transition-state theory on ωB97M-V//r²SCAN+rVV10 run on InF3(01-12), ligand transfer F* + SiHCl(CH3)2 → Cl* + SiHF(CH3)2, which hands Cl to a top In atom (originally bonded to 6 F), 1.17 nm² cell (remark: r2SCAN+rVV10 missed its lab check on barriers) finished: log10 of the rate of crossing the barrier in s⁻¹ (from the gas at 1 Torr, per free site, 150 °C) = 3.5, log10 of the rate of crossing the barrier in s⁻¹ (from the gas at 1 Torr, per free site, 250 °C) = 3.1, log10 of the rate of crossing the barrier in s⁻¹ (from the gas at 1 Torr, per free site, 350 °C) = 2.8, log10 of the rate constant of crossing the barrier in s⁻¹ (from the adsorbed state, 150 °C) = 10.8, log10 of the rate constant of crossing the barrier in s⁻¹ (from the adsorbed state, 250 °C) = 11.3, log10 of the rate constant of crossing the barrier in s⁻¹ (from the adsorbed state, 350 °C) = 11.6
transition-state theory on r²SCAN+rVV10 run on fluorine-terminated m-HfO2(-111) with a F surface density of 18.3 nm⁻², ligand transfer F* + Si(CH3)4 → CH3* + SiF(CH3)3, which hands CH3 to a top Hf atom (originally bonded to 5 F and 3 O), surface area of 1.31 nm² per cell (remark: this method missed its lab check on barriers; a higher saddle may lie on the way; other bonds change too; the products lie above the transition state; the starting site has a lower form; the surface is metastable, as it has a lower form) finished: log10 of the rate of crossing the barrier in s⁻¹ (from the gas at 1 Torr, per free site, 150 °C) = -14.3, log10 of the rate of crossing the barrier in s⁻¹ (from the gas at 1 Torr, per free site, 250 °C) = -11.5, log10 of the rate of crossing the barrier in s⁻¹ (from the gas at 1 Torr, per free site, 350 °C) = -9.5, log10 of the rate constant of crossing the barrier in s⁻¹ (from the adsorbed state, 150 °C) = -7.8, log10 of the rate constant of crossing the barrier in s⁻¹ (from the adsorbed state, 250 °C) = -4.2, log10 of the rate constant of crossing the barrier in s⁻¹ (from the adsorbed state, 350 °C) = -1.8
transition-state theory on rev-vdW-DF2//r²SCAN+rVV10 run on clean GaN(0001)-2×2 with Ga adatoms, reaction SiH4(g) → SiH3* + H* (dissociative adsorption; SiH3 goes to the Ga adatom and H to the Ga rest atom) at an adatom and the nearest rest atom (bare Ga and bare Ga), 1.05 nm² cell (remark: r2SCAN+rVV10 missed its lab check on barriers; other bonds change too) finished: log10 of the rate of crossing the barrier in s⁻¹ (from the gas at 1 Torr, per free site, 700 °C) = 3.3, log10 of the rate of crossing the barrier in s⁻¹ (from the gas at 1 Torr, per free site, 900 °C) = 3.3, log10 of the rate of crossing the barrier in s⁻¹ (from the gas at 1 Torr, per free site, 1100 °C) = 3.3, log10 of the rate constant of crossing the barrier in s⁻¹ (from the adsorbed state, 700 °C) = 10.4, log10 of the rate constant of crossing the barrier in s⁻¹ (from the adsorbed state, 900 °C) = 10.6, log10 of the rate constant of crossing the barrier in s⁻¹ (from the adsorbed state, 1100 °C) = 10.8
transition-state theory on ωB97M-V//r²SCAN+rVV10 run on α-cristobalite SiO2(101) terminated by 4.9 non-geminal single silanol groups per nm², reaction O-H* + SiH3(NSi2H6) → O-SiH3* + disilazane (first ligand exchange), A = 1.63 nm² per surface cell (remark: r2SCAN+rVV10 missed its lab check on barriers) finished: log10 of the rate of crossing the barrier in s⁻¹ (from the gas at 1 Torr, per free site, 100 °C) = -4.9, log10 of the rate of crossing the barrier in s⁻¹ (from the gas at 1 Torr, per free site, 200 °C) = -3.9, log10 of the rate of crossing the barrier in s⁻¹ (from the gas at 1 Torr, per free site, 300 °C) = -3.2, log10 of the rate of crossing the barrier in s⁻¹ (from the gas at 1 Torr, per free site, 400 °C) = -2.8, log10 of the rate constant of crossing the barrier in s⁻¹ (from the adsorbed state, 100 °C) = 0.3, log10 of the rate constant of crossing the barrier in s⁻¹ (from the adsorbed state, 200 °C) = 2.6
transition-state theory on HSE06-D3(BJ)//r²SCAN+rVV10 run on H/Si(111) at a coverage of one H on every top-layer Si atom, etch step (*Si)Ge(OH)3 + HCl(g) → *SiH + GeCl(OH)3(g) (HCl breaking the last Ge-Si back bond), simulation cell of 1.15 nm² (remark: r2SCAN+rVV10 missed its lab check on barriers) finished: log10 of the rate of crossing the barrier in s⁻¹ (from the gas at 1 Torr, per free site, 25 °C) = -20.8, log10 of the rate of crossing the barrier in s⁻¹ (from the gas at 1 Torr, per free site, 250 °C) = -11.3, log10 of the rate of crossing the barrier in s⁻¹ (from the gas at 1 Torr, per free site, 600 °C) = -6.1, log10 of the rate constant of crossing the barrier in s⁻¹ (from the adsorbed state, 25 °C) = -17.3, log10 of the rate constant of crossing the barrier in s⁻¹ (from the adsorbed state, 250 °C) = -4.8, log10 of the rate constant of crossing the barrier in s⁻¹ (from the adsorbed state, 600 °C) = 1.9
transition-state theory on r²SCAN+rVV10 run on (0001) surface of β-Si3N4 covered by 6.0 NH2 and 6.0 NH per nm², reaction N-H* + Si(nPr)Cl3 → N-Si(nPr)Cl2* + HCl (first ligand exchange), A = 1.50 nm² per surface cell (remark: this method missed its lab check on barriers) finished: log10 of the rate of crossing the barrier in s⁻¹ (from the gas at 1 Torr, per free site, 100 °C) = -2.1, log10 of the rate of crossing the barrier in s⁻¹ (from the gas at 1 Torr, per free site, 200 °C) = -1.9, log10 of the rate of crossing the barrier in s⁻¹ (from the gas at 1 Torr, per free site, 300 °C) = -1.7, log10 of the rate of crossing the barrier in s⁻¹ (from the gas at 1 Torr, per free site, 400 °C) = -1.5, log10 of the rate constant of crossing the barrier in s⁻¹ (from the adsorbed state, 100 °C) = 4.5, log10 of the rate constant of crossing the barrier in s⁻¹ (from the adsorbed state, 200 °C) = 6.1
transition-state theory on r²SCAN+rVV10 run on otherwise H-terminated 4H-SiC(000-1) with bilayer steps, reaction H2O(g) → OH* + H* (dissociative adsorption; OH goes to the Si atom and H to the C atom) at an atom of a step's edge and a top atom bonded to it (bare Si and bare C), A = 2.62 nm² per surface cell (remark: this method missed its lab check on barriers) finished: log10 of the rate of crossing the barrier in s⁻¹ (from the gas at 1 Torr, per free site, 1600 °C) = 4.6, log10 of the rate constant of crossing the barrier in s⁻¹ (from the adsorbed state, 1600 °C) = 12.7
transition-state theory on HSE06-D3(BJ)//r²SCAN+rVV10 run on amorphous InGaZnO4 with 6.9 OH per nm², reaction O-SiH3* + H2O → O-SiH2(OH)* + H2 (co-reactant's ligand exchange; following O-H* + SiH3(NiPr2) → O-SiH3* + HNiPr2; the grafted Si is bonded to one O of the surface), 1.16 nm² cell (remark: r2SCAN+rVV10 missed its lab check on barriers; a higher saddle may lie on the way; one patch of a glass that a learned potential made; the barrier may be largely the molecule's release from another site) finished: log10 of the rate of crossing the barrier in s⁻¹ (from the gas at 1 Torr, per free site, 200 °C) = -4.9, log10 of the rate of crossing the barrier in s⁻¹ (from the gas at 1 Torr, per free site, 300 °C) = -4.1, log10 of the rate of crossing the barrier in s⁻¹ (from the gas at 1 Torr, per free site, 400 °C) = -3.5, log10 of the rate constant of crossing the barrier in s⁻¹ (from the adsorbed state, 100 °C) = -7.0, log10 of the rate constant of crossing the barrier in s⁻¹ (from the adsorbed state, 200 °C) = -2.9, log10 of the rate constant of crossing the barrier in s⁻¹ (from the adsorbed state, 300 °C) = -0.2
transition-state theory on ωB97M-V//r²SCAN+rVV10 run on H-terminated Ge(111), reaction SiHCl3(g) + H* → SiHCl2* + HCl(g) (exchange with a surface group; the two bonds swap partners) at a surface Ge atom, A = 1.25 nm² per surface cell (remark: not checked against measurements) finished: log10 of the rate of crossing the barrier in s⁻¹ (from the gas at 1 Torr, per free site, 300 °C) = -15.5, log10 of the rate of crossing the barrier in s⁻¹ (from the gas at 1 Torr, per free site, 400 °C) = -12.9, log10 of the rate of crossing the barrier in s⁻¹ (from the gas at 1 Torr, per free site, 500 °C) = -10.9, log10 of the rate constant of crossing the barrier in s⁻¹ (from the adsorbed state, 300 °C) = -6.8, log10 of the rate constant of crossing the barrier in s⁻¹ (from the adsorbed state, 400 °C) = -3.9, log10 of the rate constant of crossing the barrier in s⁻¹ (from the adsorbed state, 500 °C) = -1.8
transition-state theory on ωB97M-V//r²SCAN+rVV10 run on fluorinated (111)-oriented slab of bixbyite In2O3 with 3.4 × 10¹⁴ fluorine atoms per cm², ligand transfer F* + SOCl2 → Cl* + SOFCl, which hands Cl to a top In atom (originally bonded to 3 O and 3 F), surface area of 1.78 nm² per cell (remark: r2SCAN+rVV10 missed its lab check on barriers; a higher saddle may lie on the way; the barrier may be largely the molecule's release from another site; the products lie above the transition state) finished: log10 of the rate of crossing the barrier in s⁻¹ (from the gas at 1 Torr, per free site, 150 °C) = -5.8, log10 of the rate of crossing the barrier in s⁻¹ (from the gas at 1 Torr, per free site, 250 °C) = -4.6, log10 of the rate of crossing the barrier in s⁻¹ (from the gas at 1 Torr, per free site, 350 °C) = -3.8, log10 of the rate constant of crossing the barrier in s⁻¹ (from the adsorbed state, 150 °C) = -4.5, log10 of the rate constant of crossing the barrier in s⁻¹ (from the adsorbed state, 250 °C) = -1.3, log10 of the rate constant of crossing the barrier in s⁻¹ (from the adsorbed state, 350 °C) = 0.9
transition-state theory on HSE06-D3(BJ)//r²SCAN+rVV10 run on Si0.5Ge0.5(100)-(2×1), with one F on each dimer atom, etch step F2(g) → F (on a further Ge and a further Ge) + F (on its neighbour Si), with the surface's Ge-Ge parted (the first reaction of F2 near the Ge-Si back bond of (*Si)2GeF2; once the site has reacted with 1 F2), at a site where one Ge atom starts bonded to F at 1.72, F at 1.77, Si at 2.39, Si at 2.40 Å, 1.22 nm² cell (remark: r2SCAN+rVV10 missed its lab check on barriers; another bond may react more easily; one random arrangement of the alloy; the saddle may be that of another motion) finished: log10 of the rate of crossing the barrier in s⁻¹ (from the gas at 1 Torr, per free site, 25 °C) = 2.0, log10 of the rate of crossing the barrier in s⁻¹ (from the gas at 1 Torr, per free site, 250 °C) = 2.5, log10 of the rate of crossing the barrier in s⁻¹ (from the gas at 1 Torr, per free site, 600 °C) = 2.9
transition-state theory on ωB97M-V//r²SCAN+rVV10 run on anatase TiO2(001) with 4.7 terminal OH groups per nm², hydroxylated, etch step HF(g) → F (on 1 Ti) + H (on 1 O) (HF splitting its H-F bond, starting over Ti and O), surface area of 1.28 nm² per cell (remark: not checked against measurements) finished: log10 of the rate of crossing the barrier in s⁻¹ (from the gas at 1 Torr, per free site, 250 °C) = 4.4, log10 of the rate of crossing the barrier in s⁻¹ (from the gas at 1 Torr, per free site, 600 °C) = 3.9, log10 of the rate constant of crossing the barrier in s⁻¹ (from the adsorbed state, 25 °C) = 9.7, log10 of the rate constant of crossing the barrier in s⁻¹ (from the adsorbed state, 250 °C) = 10.7, log10 of the rate constant of crossing the barrier in s⁻¹ (from the adsorbed state, 600 °C) = 11.2
transition-state theory on rev-vdW-DF2//r²SCAN+rVV10 run on clean Si(001)-(2×1) with a single substitutional Ga in the top layer, at the nearest equivalent site not directly bonded to the reaction site, reaction PH3(g) → PH2* + H* (dissociative adsorption) at the two atoms of one dimer (bare Si and bare Si), A = 2.36 nm² per surface cell (remark: r2SCAN+rVV10 missed its lab check on barriers) finished: log10 of the rate of crossing the barrier in s⁻¹ (from the gas at 1 Torr, per free site, 400 °C) = 4.6, log10 of the rate of crossing the barrier in s⁻¹ (from the gas at 1 Torr, per free site, 600 °C) = 4.1, log10 of the rate of crossing the barrier in s⁻¹ (from the gas at 1 Torr, per free site, 800 °C) = 3.9, log10 of the rate of crossing the barrier in s⁻¹ (from the gas at 1 Torr, per free site, 1000 °C) = 3.7
transition-state theory on rev-vdW-DF2//r²SCAN+rVV10 run on Si-Co-Si trilayer termination of clean CoSi2(111), etch step CH3Cl(g) → CH3 (on 1 Si) + Cl (on 1 Si) (CH3Cl breaking its C-Cl bond), surface area of 1.10 nm² per cell (remark: not checked against measurements; a structure isn't fully relaxed; its electronic state is in doubt) finished: log10 of the rate of crossing the barrier in s⁻¹ (from the gas at 1 Torr, per free site, 25 °C) = -9.4, log10 of the rate of crossing the barrier in s⁻¹ (from the gas at 1 Torr, per free site, 250 °C) = -4.5, log10 of the rate of crossing the barrier in s⁻¹ (from the gas at 1 Torr, per free site, 600 °C) = -1.6, log10 of the rate constant of crossing the barrier in s⁻¹ (from the adsorbed state, 25 °C) = -2.5, log10 of the rate constant of crossing the barrier in s⁻¹ (from the adsorbed state, 250 °C) = 3.7
transition-state theory on RPBE//r²SCAN+rVV10 run on clean Si(001)-2×1, with one Sb atom in the nearest like top site that isn't bonded to the site, reaction AsH3(g) → AsH2* + H* (dissociative adsorption) at the two atoms of one dimer (bare Si and bare Si), 2.36 nm² cell (remark: r2SCAN+rVV10 missed its lab check on barriers) finished: log10 of the rate of crossing the barrier in s⁻¹ (from the gas at 1 Torr, per free site, 400 °C) = 1.0, log10 of the rate of crossing the barrier in s⁻¹ (from the gas at 1 Torr, per free site, 600 °C) = 1.3, log10 of the rate of crossing the barrier in s⁻¹ (from the gas at 1 Torr, per free site, 800 °C) = 1.6, log10 of the rate of crossing the barrier in s⁻¹ (from the gas at 1 Torr, per free site, 1000 °C) = 1.8, log10 of the rate constant of crossing the barrier in s⁻¹ (from the adsorbed state, 400 °C) = 9.4, log10 of the rate constant of crossing the barrier in s⁻¹ (from the adsorbed state, 600 °C) = 10.2
transition-state theory on HSE06-D3(BJ)//r²SCAN+rVV10 run on otherwise unpassivated GaAs(110) surface, reaction H2(g) + CH3* → H* + CH4(g) (exchange with a surface group; the molecule's H atom bonds to the surface group's C atom, and the rest of the molecule stays on the surface) at a surface Ga atom, co-adsorbed H on an adjacent As, slab supercell with 1.35 nm² surface area per side (remark: not checked against measurements) finished: log10 of the rate of crossing the barrier in s⁻¹ (from the gas at 1 Torr, per free site, 400 °C) = -6.5, log10 of the rate of crossing the barrier in s⁻¹ (from the gas at 1 Torr, per free site, 550 °C) = -4.7, log10 of the rate of crossing the barrier in s⁻¹ (from the gas at 1 Torr, per free site, 700 °C) = -3.5
transition-state theory on RPBE//r²SCAN+rVV10 run on pristine α-Al2O3(0001), etch step *AlCl + HCl(g) → *AlCl-Cl + H (on 1 O) (HCl splitting its H-Cl bond; once the site has reacted with 1 HCl), surface area of 1.37 nm² per cell (remark: not checked against measurements; a barrierless path may exist) finished: log10 of the rate of crossing the barrier in s⁻¹ (from the gas at 1 Torr, per free site, 250 °C) = -2.0, log10 of the rate of crossing the barrier in s⁻¹ (from the gas at 1 Torr, per free site, 600 °C) = -0.2, log10 of the rate constant of crossing the barrier in s⁻¹ (from the adsorbed state, 25 °C) = -2.2, log10 of the rate constant of crossing the barrier in s⁻¹ (from the adsorbed state, 250 °C) = 4.0, log10 of the rate constant of crossing the barrier in s⁻¹ (from the adsorbed state, 600 °C) = 7.3
transition-state theory on r²SCAN+rVV10 run on LiF(100) facet, ligand transfer F* + AlCl(CH3)2 → CH3* + AlFCl(CH3), which hands CH3 to a top Li atom (originally bonded to 5 F), surface area of 1.18 nm² per cell (remark: this method missed its lab check on barriers; a higher saddle may lie on the way; a lower path may exist; the products lie above the transition state) finished: log10 of the rate of crossing the barrier in s⁻¹ (from the gas at 1 Torr, per free site, 350 °C) = -6.9, log10 of the rate constant of crossing the barrier in s⁻¹ (from the adsorbed state, 150 °C) = -13.3, log10 of the rate constant of crossing the barrier in s⁻¹ (from the adsorbed state, 250 °C) = -8.5, log10 of the rate constant of crossing the barrier in s⁻¹ (from the adsorbed state, 350 °C) = -5.3
transition-state theory on HSE06-D3(BJ)//r²SCAN+rVV10 run on hydroxylated MgO(111), with 13.1 bridging OH per nm², etch step *Mg + *OH + HCl(g) → *Mg-Cl + H2O(g) (HCl turning OH into H2O), simulation cell of 0.91 nm² (remark: not checked against measurements; a barrierless path may exist; a higher saddle may lie on the way; the saddle covers only a later part of the step; the saddle may be that of another motion) finished: log10 of the rate of crossing the barrier in s⁻¹ (from the gas at 1 Torr, per free site, 600 °C) = 4.7, log10 of the rate constant of crossing the barrier in s⁻¹ (from the start of the path, 25 °C) = -1.8, log10 of the rate constant of crossing the barrier in s⁻¹ (from the start of the path, 250 °C) = 4.8, log10 of the rate constant of crossing the barrier in s⁻¹ (from the start of the path, 600 °C) = 8.3
transition-state theory on rev-vdW-DF2//r²SCAN+rVV10 run on hydrogen-covered Si0.75Ge0.25 (001) surface with 2×1 periodicity, apart from the reaction site, with in-plane lattice constrained to silicon (ε = −1.0%), reaction SiH2Cl2(g) → SiH2Cl* + Cl* (dissociative adsorption) at the two atoms of one dimer (bare Ge and bare Ge), A = 2.36 nm² per surface cell (remark: r2SCAN+rVV10 missed its lab check on barriers; one random arrangement of the alloy) finished: log10 of the rate of crossing the barrier in s⁻¹ (from the gas at 1 Torr, per free site, 400 °C) = 0.4, log10 of the rate of crossing the barrier in s⁻¹ (from the gas at 1 Torr, per free site, 600 °C) = 0.7, log10 of the rate of crossing the barrier in s⁻¹ (from the gas at 1 Torr, per free site, 800 °C) = 0.9, log10 of the rate of crossing the barrier in s⁻¹ (from the gas at 1 Torr, per free site, 1000 °C) = 1.1, log10 of the rate constant of crossing the barrier in s⁻¹ (from the adsorbed state, 400 °C) = 8.7, log10 of the rate constant of crossing the barrier in s⁻¹ (from the adsorbed state, 600 °C) = 9.4
transition-state theory on RPBE//r²SCAN+rVV10 run on δ-phase ZnCl2(100), ligand transfer Cl* + HCOOH → HCOO* + HCl, which hands HCOO to a top Zn atom (originally bonded to 4 Cl), surface area of 1.82 nm² per cell (remark: r2SCAN+rVV10 missed its lab check on barriers; a lower path may exist) finished: log10 of the rate of crossing the barrier in s⁻¹ (from the gas at 1 Torr, per free site, 150 °C) = -16.1, log10 of the rate of crossing the barrier in s⁻¹ (from the gas at 1 Torr, per free site, 250 °C) = -12.8, log10 of the rate of crossing the barrier in s⁻¹ (from the gas at 1 Torr, per free site, 350 °C) = -10.5
transition-state theory on r²SCAN+rVV10 run on H-covered silicon (001) surface with 2×1 periodicity, apart from the reaction site, containing one subsurface As atom just under the reaction site, reaction SiHCl3(g) → SiHCl2* + Cl* (dissociative adsorption) at the two atoms of one dimer (bare Si and bare Si), A = 2.36 nm² per surface cell (remark: this method missed its lab check on barriers) finished: log10 of the rate of crossing the barrier in s⁻¹ (from the gas at 1 Torr, per free site, 400 °C) = 1.0, log10 of the rate of crossing the barrier in s⁻¹ (from the gas at 1 Torr, per free site, 600 °C) = 1.0, log10 of the rate of crossing the barrier in s⁻¹ (from the gas at 1 Torr, per free site, 800 °C) = 1.1, log10 of the rate of crossing the barrier in s⁻¹ (from the gas at 1 Torr, per free site, 1000 °C) = 1.1, log10 of the rate constant of crossing the barrier in s⁻¹ (from the adsorbed state, 400 °C) = 9.5, log10 of the rate constant of crossing the barrier in s⁻¹ (from the adsorbed state, 600 °C) = 9.9